Calculations on a Br substitutional on Se (site 1 of 2) in La8As3PSe4 (#166) (1 out of 8) with r2SCAN meta-GGA yield a DOS within ~0.4 eV of EF of 0.441 states/eV per atom.
With r²SCAN+SOC, we obtain for a Ga substitutional on Zn (4-fold site) in Ba2Zn3In2 intermetallic (#12) (1 out of 12) a DOS within ~0.4 eV of EF of 0.648 states/eV per atom.
Calculations on the (101) facet of Mn2Al intermetallic (#139) (10.5 Å thick) with PET-OMat-S (machine-learned potential) yield a surface energy γ of 2.61 J/m2.
With HSE06 hybrid DFT, we obtain for a Se substitutional on O (6-fold site) in strontium copper oxide (SrCu2O3) (#65) (1 out of 18) a substitution energy of 3.32 eV.